Relaxed structures from a DFT study of Co substituting for Si at the coincidence interface of tetragonal WSi2(110) with Ti-terminated TiN(111)

They can include metastable forms and reference structures, such as a clean host or a free molecule. Learned potentials proposed many of the starting structures, and made any amorphous part.

A periodic cell (CoN27Si47Ti36W24, net moment 2.2 μB), relaxed in r2SCAN with the first 30 atoms held:
135
Lattice="9.0291 0 0 4.4596 7.8509 0 1.1133 0.648 23.2139" pbc="T T T"
N 1.393 0.815 18.825
N 4.409 0.815 18.827
N 7.416 0.819 18.832
N 2.883 3.438 18.827
N 5.902 3.44 18.822
N 8.902 3.415 18.766
N 4.371 6.05 18.832
N 7.362 6.061 18.766
N 10.405 6.061 18.758
Ti 8.887 5.177 19.726
Ti 10.403 2.574 19.937
Ti 7.372 7.781 19.937
Ti 4.415 2.574 20.029
Ti 7.415 2.587 19.98
Ti 5.908 5.177 19.98
Ti 11.872 5.18 19.973
Ti 10.364 7.771 19.973
Ti 13.375 7.789 20.056
Si 8.938 2.495 22.19
Si 11.162 3.832 22.215
Si 6.611 3.853 22.22
Si 6.58 6.546 22.19
Si 11.195 6.52 22.194
Si 8.841 7.819 22.215
W 6.651 1.257 22.339
W 4.374 5.169 22.339
W 8.888 5.178 22.281
W 2.152 1.257 22.361
Si 4.374 2.55 22.499
Si 13.404 7.806 22.52
Si 6.657 1.27 1.339
W 8.903 2.578 1.342
Si 6.647 3.888 1.298
Si 11.152 3.885 1.339
Si 4.375 5.189 1.339
Si 8.881 5.188 1.295
W 6.622 6.496 1.341
Si 8.87 7.807 1.34
Si 2.129 1.258 1.397
W 4.406 2.583 1.372
W 11.121 6.492 1.373
Si 13.402 7.821 1.403
W 1.01 0.621 3.632
W 5.524 0.62 3.622
Si 3.272 1.937 3.64
Si 7.778 1.941 3.62
Si 5.503 3.235 3.636
Si 10.005 3.235 3.622
W 3.238 4.546 3.621
W 7.752 4.545 3.614
Si 5.5 5.854 3.62
Si 9.999 5.854 3.628
Si 7.728 7.152 3.619
Si 12.239 7.157 3.632
Si 2.122 1.282 5.897
Si 6.628 1.284 5.911
W 4.37 2.594 5.893
W 8.886 2.589 5.891
Si 6.623 3.898 5.894
Si 11.147 3.901 5.905
Si 4.349 5.197 5.904
Si 8.851 5.198 5.886
W 6.599 6.516 5.885
W 11.114 6.514 5.875
Si 8.854 7.834 5.909
Si 13.372 7.832 5.899
W 1.009 0.633 8.144
W 5.495 0.631 8.135
W 7.716 4.557 8.139
Si 9.995 5.875 8.126
Si 12.203 7.173 8.127
Si 3.239 1.946 8.22
Si 5.483 3.241 8.233
Si 9.996 3.247 8.177
W 3.217 4.569 8.161
Si 5.471 5.869 8.193
Si 7.723 7.182 8.19
Si 7.722 1.934 8.251
Si 8.857 5.25 10.227
Si 13.221 7.914 10.204
W 8.896 2.631 10.397
W 4.289 2.656 10.421
W 6.613 6.512 10.4
W 11.098 6.492 10.379
Si 2.048 1.23 10.527
Si 6.624 3.826 10.513
Si 11.089 3.959 10.496
Si 4.327 5.311 10.528
Si 8.96 7.903 10.541
Co 6.606 1.311 10.727
Ti 10.471 2.566 12.742
Ti 5.875 5.166 12.739
Ti 8.903 5.165 12.696
Ti 13.422 7.786 12.668
Ti 7.423 2.574 12.797
Ti 11.933 5.152 12.774
Ti 7.381 7.817 12.752
Ti 10.403 7.78 12.816
Ti 4.461 2.526 12.966
N 8.938 1.681 13.899
N 7.403 4.311 13.904
N 10.427 4.296 13.9
N 5.888 6.918 13.903
N 8.89 6.917 13.903
N 11.915 6.917 13.911
N 2.914 1.681 13.96
N 5.959 1.668 13.985
N 4.405 4.301 13.954
Ti 1.415 0.819 15.107
Ti 7.431 0.811 15.133
Ti 2.882 3.432 15.144
Ti 8.931 3.439 15.077
Ti 4.384 6.046 15.116
Ti 7.394 6.045 15.064
Ti 10.399 6.031 15.086
Ti 4.422 0.792 15.161
Ti 5.93 3.442 15.162
N 8.897 5.176 16.329
N 7.425 2.547 16.37
N 10.42 2.545 16.363
N 4.407 2.562 16.4
N 5.881 5.19 16.366
N 11.922 5.186 16.364
N 7.36 7.796 16.365
N 10.405 7.791 16.37
N 13.402 7.79 16.364
Ti 2.908 1.694 17.646
Ti 8.925 1.694 17.605
Ti 7.378 4.293 17.571
Ti 10.428 4.299 17.57
Ti 5.88 6.922 17.604
Ti 8.889 6.943 17.57
Ti 11.887 6.918 17.614
Ti 5.906 1.689 17.662
Ti 4.386 4.302 17.658

A periodic cell (CoN27Si47Ti36W24, net moment 2.2 μB), relaxed in r2SCAN with the first 30 atoms held:
135
Lattice="9.0291 0 0 4.4596 7.8509 0 1.1133 0.648 23.2139" pbc="T T T"
N 1.393 0.815 18.825
N 4.409 0.815 18.827
N 7.416 0.819 18.832
N 2.883 3.438 18.827
N 5.902 3.44 18.822
N 8.902 3.415 18.766
N 4.371 6.05 18.832
N 7.362 6.061 18.766
N 10.405 6.061 18.758
Ti 8.887 5.177 19.726
Ti 10.403 2.574 19.937
Ti 7.372 7.781 19.937
Ti 4.415 2.574 20.029
Ti 7.415 2.587 19.98
Ti 5.908 5.177 19.98
Ti 11.872 5.18 19.973
Ti 10.364 7.771 19.973
Ti 13.375 7.789 20.056
Si 8.938 2.495 22.19
Si 11.162 3.832 22.215
Si 6.611 3.853 22.22
Si 6.58 6.546 22.19
Si 11.195 6.52 22.194
Si 8.841 7.819 22.215
W 6.651 1.257 22.339
W 4.374 5.169 22.339
W 8.888 5.178 22.281
W 2.152 1.257 22.361
Si 4.374 2.55 22.499
Si 13.404 7.806 22.52
Si 6.666 1.272 1.338
W 8.913 2.58 1.341
Si 6.657 3.891 1.299
Si 11.162 3.887 1.339
Si 4.385 5.191 1.339
Si 8.89 5.19 1.294
W 6.632 6.499 1.341
Si 8.879 7.809 1.341
Si 2.138 1.261 1.397
W 4.415 2.586 1.371
W 11.13 6.494 1.374
Si 13.412 7.823 1.403
W 1.028 0.625 3.632
W 5.54 0.624 3.621
Si 3.289 1.941 3.64
Si 7.795 1.944 3.62
Si 5.52 3.239 3.635
Si 10.025 3.24 3.617
W 7.77 4.549 3.613
W 3.256 4.55 3.621
Si 5.519 5.859 3.624
Si 10.016 5.857 3.629
Si 7.746 7.156 3.618
Si 12.256 7.161 3.631
Si 2.153 1.287 5.901
Si 6.652 1.289 5.908
W 4.397 2.6 5.892
W 8.913 2.596 5.883
Si 6.65 3.908 5.887
Si 11.171 3.905 5.905
Si 4.372 5.201 5.903
Si 8.878 5.207 5.889
W 6.628 6.522 5.891
W 11.14 6.52 5.875
Si 8.878 7.839 5.912
Si 13.401 7.838 5.893
W 1.034 0.657 8.138
W 5.547 0.651 8.134
W 7.758 4.551 8.142
Si 10.028 5.897 8.129
Si 12.249 7.175 8.121
Si 3.284 1.944 8.239
Si 7.778 1.949 8.188
Si 5.514 3.259 8.216
Si 10.032 3.258 8.187
W 3.248 4.573 8.162
Si 5.507 5.877 8.177
Si 7.774 7.206 8.251
Si 8.887 5.359 10.211
Si 13.355 7.857 10.214
W 8.905 2.605 10.398
W 4.382 2.69 10.429
W 6.598 6.521 10.395
W 11.154 6.51 10.375
Si 2.174 1.231 10.527
Si 6.582 1.206 10.546
Si 6.69 3.929 10.497
Si 11.12 3.957 10.502
Si 4.347 5.306 10.526
Co 8.868 7.885 10.721
Ti 7.386 2.567 12.739
Ti 10.434 2.563 12.744
Ti 5.864 5.139 12.737
Ti 8.887 5.178 12.682
Ti 13.398 7.791 12.682
Ti 11.922 5.153 12.776
Ti 7.367 7.797 12.799
Ti 10.39 7.783 12.815
Ti 4.406 2.512 12.976
N 8.917 1.681 13.899
N 7.389 4.298 13.891
N 10.408 4.296 13.894
N 5.858 6.908 13.912
N 8.879 6.914 13.916
N 11.907 6.912 13.919
N 2.878 1.671 13.967
N 5.935 1.667 13.967
N 4.386 4.295 13.957
Ti 1.4 0.817 15.12
Ti 7.42 0.811 15.127
Ti 2.863 3.425 15.148
Ti 5.917 3.433 15.149
Ti 8.906 3.431 15.065
Ti 4.372 6.032 15.121
Ti 7.384 6.031 15.075
Ti 10.384 6.029 15.085
Ti 4.407 0.786 15.164
N 8.889 5.168 16.328
N 7.415 2.544 16.363
N 10.406 2.543 16.364
N 4.4 2.558 16.401
N 5.873 5.182 16.367
N 11.913 5.183 16.367
N 7.35 7.789 16.369
N 10.398 7.789 16.37
N 13.388 7.787 16.366
Ti 2.905 1.692 17.649
Ti 8.921 1.693 17.604
Ti 7.374 4.292 17.566
Ti 10.423 4.297 17.567
Ti 5.874 6.922 17.607
Ti 8.885 6.942 17.571
Ti 11.883 6.918 17.616
Ti 5.903 1.688 17.662
Ti 4.383 4.3 17.658

A periodic cell (CoN27Si47Ti36W24, net moment 2.4 μB), relaxed in r2SCAN with the first 30 atoms held:
135
Lattice="9.0291 0 0 4.4596 7.8509 0 1.1133 0.648 23.2139" pbc="T T T"
N 1.393 0.815 18.825
N 4.409 0.815 18.827
N 7.416 0.819 18.832
N 2.883 3.438 18.827
N 5.902 3.44 18.822
N 8.902 3.415 18.766
N 4.371 6.05 18.832
N 7.362 6.061 18.766
N 10.405 6.061 18.758
Ti 8.887 5.177 19.726
Ti 10.403 2.574 19.937
Ti 7.372 7.781 19.937
Ti 4.415 2.574 20.029
Ti 7.415 2.587 19.98
Ti 5.908 5.177 19.98
Ti 11.872 5.18 19.973
Ti 10.364 7.771 19.973
Ti 13.375 7.789 20.056
Si 8.938 2.495 22.19
Si 11.162 3.832 22.215
Si 6.611 3.853 22.22
Si 6.58 6.546 22.19
Si 11.195 6.52 22.194
Si 8.841 7.819 22.215
W 6.651 1.257 22.339
W 4.374 5.169 22.339
W 8.888 5.178 22.281
W 2.152 1.257 22.361
Si 4.374 2.55 22.499
Si 13.404 7.806 22.52
Si 6.676 1.267 1.337
W 8.924 2.575 1.34
Si 6.667 3.885 1.298
Si 11.172 3.882 1.339
Si 4.395 5.186 1.337
Si 8.9 5.184 1.293
W 6.643 6.494 1.34
Si 8.89 7.804 1.339
Si 2.149 1.255 1.396
W 4.426 2.581 1.369
W 11.14 6.489 1.373
Si 13.422 7.817 1.402
W 1.05 0.615 3.63
W 5.562 0.614 3.621
Si 3.311 1.932 3.636
Si 7.817 1.935 3.619
Si 5.54 3.228 3.636
Si 10.046 3.23 3.616
W 3.277 4.54 3.621
W 7.791 4.539 3.609
Si 5.539 5.848 3.619
Si 10.039 5.847 3.629
Si 7.767 7.146 3.616
Si 12.277 7.15 3.629
Si 2.188 1.277 5.891
Si 6.682 1.271 5.902
W 4.43 2.583 5.896
W 8.941 2.586 5.883
Si 6.681 3.893 5.884
Si 11.203 3.89 5.91
Si 4.402 5.188 5.902
Si 8.911 5.19 5.88
W 6.66 6.503 5.883
W 11.169 6.505 5.876
Si 8.912 7.827 5.91
Si 13.427 7.819 5.894
W 1.064 0.623 8.087
W 7.794 4.54 8.139
Si 10.07 5.865 8.126
Si 12.294 7.159 8.14
W 5.585 0.618 8.171
Si 7.825 1.933 8.18
Si 5.552 3.235 8.198
Si 10.085 3.223 8.19
W 3.292 4.556 8.171
Si 5.542 5.855 8.18
Si 7.78 7.183 8.19
Si 3.287 1.918 8.293
Si 8.961 5.219 10.226
Si 13.531 7.88 10.219
W 4.496 2.62 10.413
W 8.948 2.601 10.396
W 6.678 6.502 10.396
W 11.163 6.501 10.383
Si 6.765 1.189 10.533
Si 11.211 3.841 10.519
Si 6.729 3.921 10.493
Si 4.372 5.3 10.533
Si 8.873 7.857 10.518
Co 2.228 1.301 10.707
Ti 7.356 2.563 12.734
Ti 5.858 5.137 12.734
Ti 8.85 5.155 12.691
Ti 13.371 7.787 12.68
Ti 10.398 2.563 12.8
Ti 11.909 5.179 12.79
Ti 7.361 7.782 12.8
Ti 10.38 7.805 12.79
Ti 4.347 2.535 12.973
N 8.895 1.681 13.905
N 7.368 4.293 13.903
N 10.389 4.307 13.901
N 5.851 6.911 13.905
N 8.872 6.913 13.901
N 11.879 6.919 13.917
N 2.858 1.668 13.979
N 5.897 1.681 13.957
N 4.37 4.305 13.957
Ti 1.391 0.815 15.125
Ti 7.405 0.812 15.123
Ti 5.899 3.438 15.144
Ti 8.883 3.438 15.077
Ti 4.359 6.045 15.123
Ti 7.373 6.033 15.076
Ti 10.372 6.042 15.076
Ti 4.388 0.792 15.164
Ti 2.852 3.431 15.164
N 8.88 5.173 16.33
N 7.401 2.546 16.364
N 10.396 2.545 16.369
N 4.392 2.561 16.402
N 5.865 5.184 16.364
N 11.904 5.19 16.368
N 7.344 7.789 16.369
N 10.389 7.795 16.368
N 13.376 7.79 16.367
Ti 8.916 1.693 17.606
Ti 7.369 4.293 17.571
Ti 10.419 4.299 17.57
Ti 5.871 6.922 17.606
Ti 8.88 6.943 17.571
Ti 11.878 6.918 17.615
Ti 2.9 1.693 17.65
Ti 5.898 1.69 17.658
Ti 4.379 4.301 17.658

A periodic cell (CoN27Si47Ti36W24, net moment 2.4 μB), relaxed in r2SCAN with the first 30 atoms held:
135
Lattice="9.0291 0 0 4.4596 7.8509 0 1.1133 0.648 23.2139" pbc="T T T"
N 1.393 0.815 18.825
N 4.409 0.815 18.827
N 7.416 0.819 18.832
N 2.883 3.438 18.827
N 5.902 3.44 18.822
N 8.902 3.415 18.766
N 4.371 6.05 18.832
N 7.362 6.061 18.766
N 10.405 6.061 18.758
Ti 8.887 5.177 19.726
Ti 10.403 2.574 19.937
Ti 7.372 7.781 19.937
Ti 4.415 2.574 20.029
Ti 7.415 2.587 19.98
Ti 5.908 5.177 19.98
Ti 11.872 5.18 19.973
Ti 10.364 7.771 19.973
Ti 13.375 7.789 20.056
Si 8.938 2.495 22.19
Si 11.162 3.832 22.215
Si 6.611 3.853 22.22
Si 6.58 6.546 22.19
Si 11.195 6.52 22.194
Si 8.841 7.819 22.215
W 6.651 1.257 22.339
W 4.374 5.169 22.339
W 8.888 5.178 22.281
W 2.152 1.257 22.361
Si 4.374 2.55 22.499
Si 13.404 7.806 22.52
Si 6.662 1.258 1.338
W 8.909 2.567 1.339
Si 6.653 3.877 1.297
Si 11.158 3.873 1.338
Si 4.381 5.178 1.338
Si 8.886 5.176 1.293
W 6.628 6.485 1.339
Si 8.875 7.795 1.338
Si 2.135 1.247 1.396
W 4.412 2.572 1.371
W 11.127 6.481 1.371
Si 13.408 7.809 1.402
W 1.02 0.598 3.628
W 5.534 0.597 3.62
Si 3.283 1.915 3.642
Si 7.788 1.918 3.618
Si 5.512 3.212 3.632
Si 10.017 3.213 3.616
W 3.248 4.523 3.62
W 7.762 4.522 3.611
Si 5.51 5.831 3.618
Si 10.01 5.83 3.626
Si 7.738 7.129 3.616
Si 12.249 7.133 3.63
Si 2.139 1.248 5.893
Si 6.639 1.251 5.908
W 4.387 2.557 5.896
W 8.904 2.551 5.882
Si 6.632 3.864 5.885
Si 11.161 3.868 5.902
Si 4.364 5.161 5.908
Si 8.871 5.167 5.885
W 6.612 6.488 5.882
W 11.131 6.482 5.875
Si 8.872 7.801 5.903
Si 13.388 7.796 5.889
W 1.023 0.599 8.139
W 7.753 4.516 8.087
Si 10.007 5.829 8.137
Si 12.231 7.122 8.121
W 5.526 0.586 8.169
Si 3.266 1.905 8.203
Si 7.76 1.919 8.191
Si 10.02 3.207 8.178
W 3.235 4.521 8.168
Si 5.498 5.805 8.19
Si 7.734 7.135 8.178
Si 5.53 3.223 8.291
Si 8.787 5.119 10.226
Si 13.342 7.77 10.21
W 4.333 2.526 10.42
W 8.9 2.553 10.395
W 6.612 6.483 10.395
W 11.117 6.474 10.381
Si 2.067 1.208 10.522
Si 6.676 1.261 10.538
Si 11.116 3.92 10.506
Si 4.39 5.188 10.538
Si 8.895 7.735 10.506
Co 6.571 3.829 10.696
Ti 10.456 2.566 12.745
Ti 8.887 5.177 12.696
Ti 7.392 7.831 12.745
Ti 13.415 7.812 12.677
Ti 7.415 2.565 12.789
Ti 5.889 5.188 12.789
Ti 11.916 5.18 12.788
Ti 10.385 7.81 12.788
Ti 4.436 2.587 12.98
N 8.938 1.69 13.912
N 7.4 4.311 13.909
N 10.416 4.309 13.901
N 5.88 6.944 13.912
N 8.887 6.935 13.9
N 11.906 6.934 13.909
N 2.908 1.697 13.958
N 5.938 1.686 13.966
N 4.395 4.337 13.966
Ti 1.419 0.831 15.111
Ti 7.424 0.819 15.127
Ti 8.921 3.45 15.077
Ti 4.374 6.058 15.128
Ti 7.402 6.059 15.077
Ti 10.392 6.053 15.082
Ti 4.416 0.805 15.15
Ti 2.877 3.45 15.15
Ti 5.924 3.453 15.165
N 8.898 5.183 16.331
N 4.405 2.568 16.403
N 7.421 2.553 16.369
N 10.417 2.552 16.366
N 5.881 5.198 16.369
N 11.916 5.199 16.366
N 7.36 7.804 16.366
N 10.402 7.801 16.366
N 13.396 7.802 16.367
Ti 2.908 1.697 17.648
Ti 8.923 1.697 17.605
Ti 7.376 4.298 17.574
Ti 10.425 4.304 17.567
Ti 5.878 6.927 17.606
Ti 8.887 6.946 17.568
Ti 11.885 6.922 17.617
Ti 5.904 1.692 17.662
Ti 4.384 4.305 17.662

A periodic cell (CoN27Si47Ti36W24, net moment 1.9 μB), relaxed in r2SCAN with the first 30 atoms held:
135
Lattice="9.0291 0 0 4.4596 7.8509 0 1.1133 0.648 23.2139" pbc="T T T"
N 1.393 0.815 18.825
N 4.409 0.815 18.827
N 7.416 0.819 18.832
N 2.883 3.438 18.827
N 5.902 3.44 18.822
N 8.902 3.415 18.766
N 4.371 6.05 18.832
N 7.362 6.061 18.766
N 10.405 6.061 18.758
Ti 8.887 5.177 19.726
Ti 10.403 2.574 19.937
Ti 7.372 7.781 19.937
Ti 4.415 2.574 20.029
Ti 7.415 2.587 19.98
Ti 5.908 5.177 19.98
Ti 11.872 5.18 19.973
Ti 10.364 7.771 19.973
Ti 13.375 7.789 20.056
Si 8.938 2.495 22.19
Si 11.162 3.832 22.215
Si 6.611 3.853 22.22
Si 6.58 6.546 22.19
Si 11.195 6.52 22.194
Si 8.841 7.819 22.215
W 6.651 1.257 22.339
W 4.374 5.169 22.339
W 8.888 5.178 22.281
W 2.152 1.257 22.361
Si 4.374 2.55 22.499
Si 13.404 7.806 22.52
Si 6.671 1.264 1.341
W 8.918 2.572 1.344
Si 6.662 3.882 1.301
Si 11.167 3.879 1.343
Si 4.39 5.183 1.341
Si 8.896 5.182 1.296
W 6.638 6.491 1.343
Si 8.885 7.801 1.343
Si 2.143 1.252 1.398
W 4.421 2.578 1.371
W 11.136 6.486 1.375
Si 13.416 7.813 1.405
W 1.038 0.608 3.632
W 5.552 0.607 3.625
Si 3.301 1.926 3.642
Si 7.806 1.927 3.625
Si 5.532 3.224 3.639
Si 10.036 3.223 3.623
W 3.266 4.534 3.625
W 7.78 4.533 3.617
Si 5.527 5.842 3.626
Si 10.029 5.842 3.638
Si 7.756 7.14 3.622
Si 12.267 7.144 3.637
Si 2.173 1.269 5.895
Si 6.669 1.263 5.918
W 4.418 2.576 5.892
W 8.925 2.573 5.891
Si 6.662 3.882 5.899
Si 11.19 3.884 5.912
Si 4.389 5.181 5.918
Si 8.892 5.179 5.89
W 6.642 6.495 5.891
W 11.154 6.496 5.891
Si 8.9 7.817 5.912
Si 13.408 7.809 5.905
W 1.09 0.638 8.077
W 7.765 4.523 8.141
Si 10.05 5.853 8.138
W 5.556 0.619 8.186
Si 3.291 1.919 8.235
Si 7.816 1.898 8.221
Si 5.528 3.221 8.242
Si 10.056 3.23 8.181
W 3.279 4.531 8.186
Si 5.507 5.864 8.221
Si 12.271 7.146 8.195
Si 7.772 7.154 8.181
Si 8.915 5.193 10.23
Co 13.447 7.831 10.191
W 8.928 2.635 10.406
W 11.07 6.447 10.408
W 6.696 6.467 10.406
Si 6.854 1.097 10.546
W 4.4 2.564 10.456
Si 6.664 3.883 10.497
Si 11.192 3.893 10.511
Si 4.335 5.423 10.544
Si 8.91 7.814 10.511
Si 2.039 1.191 10.551
Ti 13.374 7.789 12.641
Ti 7.37 2.561 12.732
Ti 5.863 5.15 12.732
Ti 8.871 5.168 12.702
Ti 10.437 2.558 12.757
Ti 11.907 5.165 12.792
Ti 7.375 7.819 12.757
Ti 10.367 7.81 12.793
Ti 4.396 2.564 13.009
N 8.909 1.684 13.887
N 7.378 4.299 13.89
N 10.398 4.302 13.896
N 5.861 6.922 13.887
N 8.872 6.923 13.896
N 11.888 6.924 13.899
N 2.881 1.681 13.973
N 5.917 1.683 13.969
N 4.382 4.321 13.969
Ti 1.395 0.817 15.105
Ti 7.414 0.816 15.116
Ti 8.898 3.441 15.065
Ti 7.383 6.045 15.064
Ti 10.377 6.045 15.081
Ti 4.366 6.05 15.116
Ti 4.396 0.788 15.161
Ti 2.853 3.441 15.162
Ti 5.919 3.45 15.161
N 8.883 5.175 16.326
N 7.411 2.546 16.363
N 10.402 2.544 16.362
N 4.396 2.563 16.403
N 5.87 5.194 16.363
N 11.91 5.195 16.365
N 7.346 7.795 16.362
N 10.395 7.797 16.365
N 13.384 7.795 16.361
Ti 2.902 1.694 17.65
Ti 8.919 1.696 17.601
Ti 7.371 4.295 17.567
Ti 10.42 4.301 17.567
Ti 5.875 6.924 17.601
Ti 8.882 6.943 17.567
Ti 11.88 6.919 17.612
Ti 5.902 1.69 17.659
Ti 4.38 4.304 17.659

A periodic cell (CoN27Si47Ti36W24, net moment 1.8 μB), relaxed in r2SCAN with the first 30 atoms held:
135
Lattice="9.0291 0 0 4.4596 7.8509 0 1.1133 0.648 23.2139" pbc="T T T"
N 1.393 0.815 18.825
N 4.409 0.815 18.827
N 7.416 0.819 18.832
N 2.883 3.438 18.827
N 5.902 3.44 18.822
N 8.902 3.415 18.766
N 4.371 6.05 18.832
N 7.362 6.061 18.766
N 10.405 6.061 18.758
Ti 8.887 5.177 19.726
Ti 10.403 2.574 19.937
Ti 7.372 7.781 19.937
Ti 4.415 2.574 20.029
Ti 7.415 2.587 19.98
Ti 5.908 5.177 19.98
Ti 11.872 5.18 19.973
Ti 10.364 7.771 19.973
Ti 13.375 7.789 20.056
Si 8.938 2.495 22.19
Si 11.162 3.832 22.215
Si 6.611 3.853 22.22
Si 6.58 6.546 22.19
Si 11.195 6.52 22.194
Si 8.841 7.819 22.215
W 6.651 1.257 22.339
W 4.374 5.169 22.339
W 8.888 5.178 22.281
W 2.152 1.257 22.361
Si 4.374 2.55 22.499
Si 13.404 7.806 22.52
Si 6.662 1.259 1.342
W 8.91 2.567 1.344
Si 6.654 3.878 1.3
Si 11.159 3.874 1.341
Si 4.381 5.178 1.342
Si 8.887 5.177 1.297
W 6.629 6.487 1.344
Si 8.876 7.796 1.341
Si 2.135 1.247 1.398
W 4.412 2.573 1.373
W 11.128 6.482 1.374
Si 13.409 7.809 1.406
W 1.023 0.6 3.636
W 5.536 0.598 3.626
Si 3.283 1.916 3.644
Si 7.79 1.92 3.624
Si 5.513 3.213 3.638
Si 10.019 3.216 3.623
W 3.25 4.526 3.626
W 7.765 4.524 3.615
Si 5.513 5.832 3.624
Si 10.012 5.832 3.633
Si 7.741 7.13 3.623
Si 12.249 7.134 3.64
Si 6.64 1.249 5.909
Si 2.144 1.252 5.907
W 4.386 2.557 5.894
W 8.906 2.557 5.892
Si 6.635 3.866 5.89
Si 11.162 3.87 5.919
Si 4.362 5.164 5.909
Si 8.877 5.171 5.896
W 6.618 6.488 5.892
W 11.131 6.484 5.893
Si 8.873 7.801 5.919
Si 13.394 7.801 5.899
W 1.033 0.606 8.142
W 7.715 4.495 8.083
Si 12.235 7.126 8.132
W 5.522 0.602 8.188
Si 3.27 1.908 8.247
Si 7.774 1.903 8.182
Si 5.508 3.211 8.232
Si 10.011 3.231 8.214
W 3.246 4.511 8.188
Si 5.49 5.827 8.182
Si 10.011 5.832 8.2
Si 7.75 7.116 8.215
Co 8.84 5.15 10.238
Si 13.368 7.785 10.218
W 8.9 2.52 10.406
W 6.583 6.502 10.406
W 11.192 6.519 10.403
Si 2.101 1.228 10.53
Si 6.675 1.211 10.533
W 4.396 2.564 10.46
Si 6.726 3.92 10.512
Si 11.028 3.999 10.507
Si 4.346 5.213 10.532
Si 8.92 7.621 10.506
Ti 8.918 5.196 12.646
Ti 7.386 2.564 12.746
Ti 10.458 2.563 12.744
Ti 5.873 5.162 12.746
Ti 7.391 7.835 12.744
Ti 13.411 7.811 12.683
Ti 11.932 5.18 12.796
Ti 10.393 7.824 12.796
Ti 4.407 2.57 13.012
N 8.928 1.698 13.898
N 7.408 4.317 13.869
N 10.416 4.311 13.881
N 5.882 6.932 13.898
N 8.889 6.934 13.881
N 11.906 6.935 13.913
N 2.893 1.688 13.975
N 5.929 1.693 13.974
N 4.397 4.327 13.973
Ti 1.413 0.827 15.113
Ti 7.423 0.827 15.122
Ti 8.916 3.446 15.058
Ti 4.38 6.053 15.122
Ti 7.396 6.058 15.058
Ti 10.388 6.051 15.077
Ti 4.412 0.795 15.16
Ti 2.867 3.451 15.16
Ti 5.927 3.454 15.163
N 8.894 5.181 16.321
N 4.404 2.568 16.404
N 7.421 2.553 16.363
N 10.409 2.551 16.362
N 5.881 5.199 16.363
N 11.915 5.2 16.366
N 7.355 7.798 16.362
N 10.402 7.8 16.365
N 13.393 7.8 16.364
Ti 2.907 1.697 17.648
Ti 8.922 1.699 17.601
Ti 7.376 4.298 17.564
Ti 10.424 4.303 17.567
Ti 5.879 6.925 17.601
Ti 8.886 6.945 17.568
Ti 11.883 6.921 17.612
Ti 5.904 1.692 17.661
Ti 4.384 4.305 17.661
